First-principles data

Formula  Case  Functional  Remark  Result
a-HfO2 (6.7 OH/nm²)  reaction O-H* + HfCp(NMe2)3 → O-Hf(C5H5)(NMe2)2* + HNMe2 (HfCp(NMe2)3 = (cyclopentadienyl)tris(dimethylamido)hafnium) at a full inhibitor layer of butylamine (bound by BuNH2 + OH* → C4H10N* + H2O; 4.2 per nm²), 1.19 nm² supercell  optB88-vdW//r²SCAN+rVV10  not checked against measurements; a spectator ligand has slipped on or left its metal; a surface atom is drawn up, over an unknown barrier; one patch of a glass that a learned potential made  reaction energy (from the separated reactants to the adsorbed products) 1.73 eV
clean Mo(110) surface  reaction [C5H7O2]* + MoCl5 → Cl* + [C5H7O2]MoCl4* at a full inhibitor layer of acetylacetone (enol) (bound by Hacac → C5H7O2* + ½ H2; 3.3 per nm²), 1.54 nm² supercell  r²SCAN+rVV10  not checked against measurements  reaction energy (from the separated reactants to the adsorbed products) -1.68 eV
bare TiN(100) surface  reaction Ru(tmm)(CO)3 → Ru(tmm)(CO)2* + CO* (Ru(tmm)(CO)3 = tricarbonyl(trimethylenemethane)ruthenium) at a full inhibitor layer of acetic acid (bound by AcOH → C2H3O2* + ½ H2; 5.6 per nm²), less one molecule per cell,, 1.78 nm² supercell  optB88-vdW//r²SCAN+rVV10  not checked against measurements  reaction energy (from the separated reactants to the adsorbed products) -0.23 eV
amorphous TiO2 with 4.1 OH per nm²  reaction HfCp(NMe2)3 → Hf(C5H5)(NMe2)2* + NMe2* (HfCp(NMe2)3 = (cyclopentadienyl)tris(dimethylamido)hafnium), 1.46 nm² cell  r²SCAN+rVV10  not checked against measurements; one patch of a glass that a learned potential made  reaction energy (from the separated reactants to the adsorbed products) -1.96 eV
the reaction SiBr2N(CH3)2* → N(CH3)2* + SiBr2* on Si-terminated tetragonal MoSi2(112)  -  r²SCAN+rVV10//rev-vdW-DF2  not checked against measurements  reaction energy (each species adsorbed separately) 0.18 eV
the reaction H2* → 2 H* on Al-terminated RuAl(100)  -  RPBE//rev-vdW-DF2  not checked against measurements  reaction energy (each species adsorbed separately) -0.33 eV
Si(111) with one Cl on each top Si atom  etch step F(g) → F (on its neighbour Si), with the surface's Si-Si parted (the first reaction of F• near the Si-Si back bond of (*Si)2SiCl2; once the site has reacted with 1 Cl2), 1.15 nm² surface cell  rev-vdW-DF2//r²SCAN+rVV10  not checked against measurements; an adsorbed atom starts beneath the surface; includes the strain of a crowded layer  reaction energy (from the separated reactants to the product) -3.73 eV
SiO2(0001) (α-quartz, 9.7 geminal SiOH/nm²)  etch step (*O)2SiF2 + HCl(g) + H2O(g) → (*O)SiClF2 + *OH + H2O(g) (HCl breaking the Si-O back bond, with H2O as the proton's relay), 1.44 nm² surface cell  HSE06-D3(BJ)//r²SCAN+rVV10 with a CCSD(T) cluster correction  not checked against measurements  reaction energy (from the separated reactants to the separated products) 0.77 eV; reaction energy (from the separated reactants to the adsorbed products, before desorption) 0.23 eV
surface reaction CH3CH(CH2)OH_ads → CH3C(CH2)OH_ads + H_ads on single-crystal Rh(111)  -  RPBE//rev-vdW-DF2  not checked against measurements  reaction energy (each species adsorbed separately) -0.05 eV
surface reaction CH2C(CH)CH2_ads → CH2C(C)CH2_ads + H_ads on single-crystal Ru(10-15)  -  optB88-vdW//rev-vdW-DF2  not checked against measurements  reaction energy (each species adsorbed separately) -0.80 eV
the reaction SiClCH3* → SiCH3* + Cl* on Ir(111)  -  optB88-vdW//rev-vdW-DF2  not checked against measurements  reaction energy (each species adsorbed separately) -0.16 eV
Cu2O(100) slab with 5.6 bridge-bonded OH per nm² (native Cu oxide model)  reaction Ru(EtCp)(NC4H4) → C11H12NRu* + H* (by C-H scission; Ru(EtCp)(NC4H4) = (ethylcyclopentadienyl)(pyrrolyl)ruthenium), 1.43 nm² supercell  r²SCAN+rVV10  not checked against measurements  reaction energy (from the separated reactants to the adsorbed products) -0.56 eV